Calculated properties

When GaNaCs₂F₆ (space group Fm3̄m) is calculated with LDA, the mean electronic relative permittivity is 2.387, the long-wavelength refractive index (mean over directions) is 1.545 and the birefringence (extraordinary less ordinary index) is 0.000. When NiSrTeO₆ (space group P312) (+3.6% (0001) biaxial strain) is calculated with GGA-PBEsol (remark: doubtful), the mean electronic relative permittivity is 5.872 and the long-wavelength refractive index (mean over directions) is 2.423.